Simulation summary

| formula | space group | case | functional | effective mass of electrons [mₑ] | observed |
|---|---|---|---|---|---|
| GaInS3 | R3c | - | SCAN | 0.09 | - |
| SiO2 | P1 | - | DFT-LDA | 2.36 | SiO2 (amorphous): electron mass = 0.5 m_e (film, tunnelling effective mass, thermally grown thin oxide, Fowler-Nordheim tunnelling) |
| PbCaTiSnO6 | I-4 | - | DFT (PBE) | 0.60 | - |
| AlGa2As3 | Imm2 | -0.8% uniaxial strain along [010] | GLLB-SC | 0.07 | - |